Calculated properties

With PBEsol (partly with r2SCAN force constants) + T-matrix and Boltzmann transport, we obtain for Si on As's site in zinc-blende GaAs (F-43m) (charge -1, no free-carrier scattering, 1e20 defects/cm³) (remark: the same calculation in r2SCAN missed its lab check on dopants that give free carriers) a lattice thermal conductivity κ_L at 300 K in the mass-only approximation for defect scattering of 32.8 W/mK.
With DFT-r2SCAN, we obtain for monoclinic (P21/c) ZrO2 with Ta on 6.25% of the cation sites and N on 3.12% of the anion sites (stress-free, one quasi-random Zr30Ta2O62N2 cell) (remark: not checked against measurements) a theoretical bandgap (counting any defect levels) of 3.75 eV.
With LAK, we obtain for an O vacancy in an W(110)/amorphous HfO₂/W(110) stack with 6.2 more O per nm² (amorphous HfO₂ region, 9.6 Å away from the last atomic plane of the electrode at interface 1, bonded to 3×Hf, 8.8×10¹³ cm⁻²) (remark: one site in one model; only metastable here; not checked against measurements) an E_f(E_F,electrode) relative to molecular O₂ of 6.56 eV, an O scavenging energy, site to electrode interstitial (negative if favorable) of 7.05 eV and an energy cost of taking O from this site to the nearer interface (negative = energy gain) of 2.68 eV.
With HSE06 on r2SCAN geometries, we obtain for an O atom (bonded to 1 In and 3 Zn at 1.94 to 2.24 Å) in a-InZnO (In:Zn = 1:3) (quenched structure 3, no defects) (remark: such values missed their lab check; a learned potential made the glass) a ¹⁷O quadrupole coupling C_Q (eQV_zz/h) of -1.84 MHz.
With PBE0-D3(BJ)//ωB97X-D3(BJ), we obtain for the gas-phase ion-pair formation e⁻ + Mo(MeCp)(CO)2(NO) → Mo(CO)2(NO)⁺ + MeCp⁻ + e⁻ (remark: not checked against measurements) a thermodynamic threshold (T = 0 K) of 10.15 eV.
With harmonic transition-state theory on rev-vdW-DF2, we obtain for hydrogen transfer from adsorbed Ta(NH₃)I₅ to the N-terminated ε-TaN(10-11) surface to form adsorbed Ta(NH₂)I₅ (remark: this method missed its lab check on barriers; further bonds break past the saddle) a log10 k_fwd (s⁻¹) at 200 °C of 11.5, a log10 k_fwd (s⁻¹) at 300 °C of 11.7, a log10 k_fwd (s⁻¹) at 400 °C of 11.9 and a log10 of the backward rate constant in site⁻¹ s⁻¹ at 300 °C and unit coverages of 1.0.
With RPBE//r2SCAN+rVV10, we obtain for the etch step *In + *OH + HF(g) + NH3(g) → *In-F + H2O(g) + NH3(g) (HF turning OH into H2O, with NH3 as the proton's relay, with its F going to In) on amorphous InGaZnO₄ with a surface OH concentration of 6.9 × 10¹⁴ cm⁻² (1.16 nm² surface cell) (remark: not checked against measurements; a better way to the gas may need less; one patch of a glass that a learned potential made; other bonds change too; the surface is metastable, as it has a lower form) a total desorption energy of both gaseous products of 0.60 eV.
With LAK on r2SCAN geometries, we obtain for an In atom (with a share of the trapped electrons; neighbours O at 2.05, 2.14, 2.18 and 2.20 Å; nearest metal In at 2.78 Å; 4.86 Å from the defect) at interstitial H (charge -1; as a hydroxyl; nearest metals Ga at 2.4 Å, In at 2.5 Å, Ga at 2.6 Å, In at 2.6 Å and In at 2.7 Å) in a-InGaO (In:Ga = 2:1) (remark: such values missed their lab check, which had only other elements; a learned potential made the glass; metals trap two of the electrons, and in HSE06 such forms are almost never as stable as charge +1) a ¹¹⁵In NQCC (C_Q) of -130 MHz and a η (EFG) of 0.75.
Calculations on the reaction B-O + HF → B-F + H-O of one molecule with one B-O bond in BPSG oxide with atomic ratios B/Si = 3/14 and P/Si = 2/14 (simulation cell Si₂₈B₆P₄O₇₅) (at one 1.36 Å bond picked for a low transition state, with the attacked B bonded to 3 O, and the leaving O to 1 B and 1 Si at an angle of 139° to the bond, in the product) with r2SCAN+rVV10 (remark: the glass is a bond-switching model; the attacked bond doesn't fully break) yield a distance between the attacked B and the leaving O of 1.73 Å, a distance from the molecule-derived F to the attacked B site of 1.40 Å, a r(F_mol···H_transferred) of 2.23 Å and a distance between the leaving O and the transferred H of 0.97 Å.
Calculations on the reaction SiH2Cl* → SiH2* + Cl* (decomposition of an adsorbed fragment; the group's Cl moves to a surface Si atom that is three or more bonds from its site, and its Si atom bonds to a surface Si atom that is two bonds from its site) at the two atoms of one dimer (Si-SiH2Cl and Si-Cl) on otherwise clean Si(001)-2×1 with one Ge atom at the nearest like top-layer site not bonded to the site (2.36 nm² surface cell) with HSE06-D3(BJ)//r2SCAN+rVV10 (remark: r2SCAN+rVV10 missed its lab check on barriers; the path was followed in a higher electronic state) yield an activation energy of 0.77 eV and a reverse activation energy of 1.37 eV.
With HSE06 ΔSCF on r2SCAN+rVV10 geometries, we obtain for a Mo atom (in C6H16MoN3; bonded to 3 N, and to O of the surface) of the adsorbed product of the step O-Mo(NtBu)2(NMe2)* → O-Mo(NtBu)(NMe2)(NH)* + Me2C=CH2 (earlier: Mo(NtBu)2(NMe2)2 binds at O-H and loses NMe2 as HNMe2) on α-cristobalite SiO₂(101) slab with single (Q3) silanols at a coverage of 4.9 nm⁻² (θ = 0.61 nm⁻²) (remark: not checked against measurements; the product may have lower forms; less sure for a transition metal in a compound) a core-level Mo 3d5/2 binding-energy shift (relative to Mo bonded to 4 N in gaseous Mo(NtBu)2(NMe2)2) of 1.39 eV.
Calculations on near-interface oxygen vacancy in a-Al₂O₃/a-In₃GaZn₂O₈ (distance to interface 1 = 0.4 Å, in a-Al₂O₃, Al coordination number 3, E_F − E_VBM(a-In₃GaZn₂O₈) = 0, μ from the O₂ molecule) with DFT-r2SCAN (remark: one site in one model; not checked against measurements) yield a defect formation energy in charge state 0 of 6.31 eV.